* isolated neutral Kr–Cd diatomic system, lowest state found, impact parameter b = 0, vs. Ecm: scalar-relativistic r²SCAN (remark: not checked against measurements) distance of closest approach (at 1 eV) 2.536 Å, distance of closest approach (at 3 eV) 2.170 Å, distance of closest approach (at 10 eV) 1.795 Å, distance of closest approach (at 30 eV) 1.482 Å, distance of closest approach (at 100 eV) 1.166 Å, distance of closest approach (at 300 eV) 0.918 Å
* isolated neutral Xe–Au diatomic system, lowest state found, impact parameter b = 0, vs. Ecm: scalar-relativistic CCSD(T) (remark: not checked against measurements; less sure, as one determinant describes the pair poorly) distance of closest approach (at 1000 eV) 0.780 Å
* an isolated pair of neutral O and Zr atoms, lowest electronic state found, head-on collision, by centre-of-mass energy: scalar-relativistic ωB97M-V (remark: not checked against measurements) distance of closest approach (at 1000 eV) 0.4327 Å, distance of closest approach (at 3000 eV) 0.2817 Å
* isolated neutral Rh–Cd diatomic system, lowest state found, impact parameter b = 0, vs. Ecm: scalar-relativistic PBE0 (remark: not checked against measurements) distance of closest approach (at 1000 eV) 0.702 Å, distance of closest approach (at 3000 eV) 0.505 Å
* isolated neutral Na–Re diatomic system, lowest state found, impact parameter b = 0, vs. Ecm: scalar-relativistic CCSD(T) (remark: not checked against measurements; lacks spin-orbit coupling, which matters here) distance of closest approach (at 3 eV) 1.949 Å, distance of closest approach (at 10 eV) 1.579 Å, distance of closest approach (at 30 eV) 1.287 Å, distance of closest approach (at 100 eV) 0.992 Å
* isolated neutral Si–P diatomic system, lowest state found, impact parameter b = 0, vs. Ecm: scalar-relativistic LDA (remark: not checked against measurements) distance of closest approach (at 1000 eV) 0.404 Å, distance of closest approach (at 3000 eV) 0.2444 Å
* an isolated pair of neutral B and Ti atoms, lowest electronic state found, head-on collision, by centre-of-mass energy: scalar-relativistic LDA (remark: not checked against measurements) distance of closest approach (at 1000 eV) 0.3058 Å, distance of closest approach (at 3000 eV) 0.1822 Å
* an isolated pair of neutral B and Sb atoms, lowest electronic state found, head-on collision, by centre-of-mass energy: scalar-relativistic ωB97M-V (remark: not checked against measurements) distance of closest approach (at 1000 eV) 0.4026 Å, distance of closest approach (at 3000 eV) 0.2544 Å
* isolated neutral B–Pd diatomic system, lowest state found, impact parameter b = 0, vs. Ecm: scalar-relativistic PBE0 (remark: not checked against measurements) distance of closest approach (at 1000 eV) 0.3848 Å, distance of closest approach (at 3000 eV) 0.2449 Å
* isolated neutral Cl–Sc diatomic system, lowest state found, impact parameter b = 0, vs. Ecm: scalar-relativistic r²SCAN (remark: not checked against measurements) distance of closest approach (at 1000 eV) 0.4622 Å, distance of closest approach (at 3000 eV) 0.3011 Å
* an isolated pair of neutral Fe and Tc atoms, lowest electronic state found, head-on collision, by centre-of-mass energy: scalar-relativistic MP2 (remark: not checked against measurements) distance of closest approach (at 100 eV) 0.992 Å, distance of closest approach (at 300 eV) 0.796 Å, distance of closest approach (at 1000 eV) 0.598 Å, distance of closest approach (at 3000 eV) 0.4187 Å
* isolated neutral Ti–Pb diatomic system, lowest state found, impact parameter b = 0, vs. Ecm: scalar-relativistic ωB97M-V (remark: not checked against measurements) distance of closest approach (at 300 eV) 0.895 Å, distance of closest approach (at 1000 eV) 0.652 Å, distance of closest approach (at 3000 eV) 0.4638 Å
* an isolated pair of neutral He and Ni atoms, lowest electronic state found, head-on collision, by centre-of-mass energy: scalar-relativistic r²SCAN (remark: not checked against measurements) distance of closest approach (at 1 eV) 1.439 Å, distance of closest approach (at 3 eV) 1.169 Å, distance of closest approach (at 10 eV) 0.944 Å, distance of closest approach (at 30 eV) 0.745 Å, distance of closest approach (at 100 eV) 0.527 Å, distance of closest approach (at 300 eV) 0.3615 Å
* an isolated pair of neutral Ti and Zn atoms, lowest electronic state found, head-on collision, by centre-of-mass energy: scalar-relativistic MP2 (remark: not checked against measurements) distance of closest approach (at 1 eV) 2.167 Å, distance of closest approach (at 3 eV) 1.881 Å, distance of closest approach (at 10 eV) 1.542 Å, distance of closest approach (at 30 eV) 1.247 Å, distance of closest approach (at 100 eV) 0.965 Å, distance of closest approach (at 300 eV) 0.728 Å
* isolated neutral Fe–Ta diatomic system, lowest state found, impact parameter b = 0, vs. Ecm: scalar-relativistic LDA (remark: not checked against measurements; lacks spin-orbit coupling, which matters here) distance of closest approach (at 1 eV) 1.469 Å, distance of closest approach (at 3 eV) 1.435 Å, distance of closest approach (at 10 eV) 1.350 Å, distance of closest approach (at 30 eV) 1.219 Å, distance of closest approach (at 100 eV) 1.025 Å
* an isolated pair of neutral Y and Hf atoms, lowest electronic state found, head-on collision, by centre-of-mass energy: scalar-relativistic MP2 (remark: not checked against measurements; lacks spin-orbit coupling, which matters here) distance of closest approach (at 1 eV) 1.977 Å, distance of closest approach (at 3 eV) 1.855 Å, distance of closest approach (at 30 eV) 1.443 Å, distance of closest approach (at 100 eV) 1.171 Å
* isolated neutral Mg–Cs diatomic system, lowest state found, impact parameter b = 0, vs. Ecm: scalar-relativistic ωB97M-V (remark: not checked against measurements) distance of closest approach (at 1000 eV) 0.541 Å, distance of closest approach (at 3000 eV) 0.3616 Å
* isolated neutral Cr–Mn diatomic system, lowest state found, impact parameter b = 0, vs. Ecm: scalar-relativistic MP2 (remark: not checked against measurements; far from CCSD(T), as second order isn't enough) distance of closest approach (at 3 eV) 1.527 Å, distance of closest approach (at 10 eV) 1.140 Å, distance of closest approach (at 30 eV) 1.045 Å
* isolated neutral F–Ni diatomic system, lowest state found, impact parameter b = 0, vs. Ecm: scalar-relativistic MP2 (remark: not checked against measurements) distance of closest approach (at 1 eV) 1.288 Å, distance of closest approach (at 3 eV) 1.246 Å, distance of closest approach (at 10 eV) 1.146 Å, distance of closest approach (at 30 eV) 0.989 Å, distance of closest approach (at 100 eV) 0.770 Å, distance of closest approach (at 300 eV) 0.572 Å
* an isolated pair of neutral B and Pb atoms, lowest electronic state found, head-on collision, by centre-of-mass energy: scalar-relativistic Hartree-Fock (remark: not checked against measurements) distance of closest approach (at 300 eV) 0.655 Å, distance of closest approach (at 1000 eV) 0.4389 Å, distance of closest approach (at 3000 eV) 0.2861 Å
* isolated neutral Li–Zr diatomic system, lowest state found, impact parameter b = 0, vs. Ecm: scalar-relativistic CCSD(T) (remark: not checked against measurements) distance of closest approach (at 1000 eV) 0.3107 Å, distance of closest approach (at 3000 eV) 0.1783 Å
* isolated neutral Zr–Lu diatomic system, lowest state found, impact parameter b = 0, vs. Ecm: scalar-relativistic Hartree-Fock (remark: not checked against measurements) distance of closest approach (at 1 eV) 2.236 Å, distance of closest approach (at 3 eV) 2.061 Å, distance of closest approach (at 10 eV) 1.752 Å, distance of closest approach (at 30 eV) 1.475 Å, distance of closest approach (at 100 eV) 1.179 Å, distance of closest approach (at 300 eV) 0.935 Å
* isolated neutral Mo–Rh diatomic system, lowest state found, impact parameter b = 0, vs. Ecm: scalar-relativistic r²SCAN (remark: not checked against measurements) distance of closest approach (at 1000 eV) 0.683 Å, distance of closest approach (at 3000 eV) 0.4843 Å
* isolated neutral Ge–Pt diatomic system, lowest state found, impact parameter b = 0, vs. Ecm: scalar-relativistic Hartree-Fock (remark: not checked against measurements) distance of closest approach (at 1000 eV) 0.674 Å, distance of closest approach (at 3000 eV) 0.499 Å
* isolated neutral Rb–Ba diatomic system, lowest state found, impact parameter b = 0, vs. Ecm: scalar-relativistic ωB97M-V (remark: not checked against measurements) distance of closest approach (at 1000 eV) 0.702 Å, distance of closest approach (at 3000 eV) 0.4948 Å
* isolated neutral Sr–La diatomic system, lowest state found, impact parameter b = 0, vs. Ecm: scalar-relativistic ωB97M-V (remark: not checked against measurements) distance of closest approach (at 1 eV) 2.591 Å, distance of closest approach (at 3 eV) 2.252 Å, distance of closest approach (at 10 eV) 1.922 Å, distance of closest approach (at 30 eV) 1.610 Å, distance of closest approach (at 100 eV) 1.269 Å, distance of closest approach (at 300 eV) 0.971 Å
* isolated neutral O–Na diatomic system, lowest state found, impact parameter b = 0, vs. Ecm: scalar-relativistic MP2 (remark: not checked against measurements; less sure, as one determinant describes the pair poorly) distance of closest approach (at 10 eV) 1.174 Å
* isolated neutral Rh–Hf diatomic system, lowest state found, impact parameter b = 0, vs. Ecm: scalar-relativistic MP2 (remark: not checked against measurements; less sure, as one determinant describes the pair poorly) distance of closest approach (at 3000 eV) 0.526 Å
* isolated neutral K–La diatomic system, lowest state found, impact parameter b = 0, vs. Ecm: scalar-relativistic Hartree-Fock (remark: not checked against measurements) distance of closest approach (at 1 eV) 2.823 Å, distance of closest approach (at 3 eV) 2.380 Å, distance of closest approach (at 10 eV) 1.948 Å, distance of closest approach (at 30 eV) 1.567 Å, distance of closest approach (at 100 eV) 1.179 Å, distance of closest approach (at 300 eV) 0.879 Å
* isolated neutral Sr–In diatomic system, lowest state found, impact parameter b = 0, vs. Ecm: scalar-relativistic MP2 (remark: not checked against measurements) distance of closest approach (at 1000 eV) 0.688 Å, distance of closest approach (at 3000 eV) 0.4837 Å
* isolated neutral Ar–Nb diatomic system, lowest state found, impact parameter b = 0, vs. Ecm: scalar-relativistic ωB97M-V (remark: not checked against measurements) distance of closest approach (at 1000 eV) 0.553 Å, distance of closest approach (at 3000 eV) 0.3786 Å
* an isolated pair of neutral Na and Pt atoms, lowest electronic state found, head-on collision, by centre-of-mass energy: scalar-relativistic ωB97M-V (remark: not checked against measurements; lacks spin-orbit coupling, which matters here) distance of closest approach (at 1 eV) 1.856 Å, distance of closest approach (at 3 eV) 1.723 Å, distance of closest approach (at 10 eV) 1.493 Å, distance of closest approach (at 30 eV) 1.262 Å, distance of closest approach (at 100 eV) 0.999 Å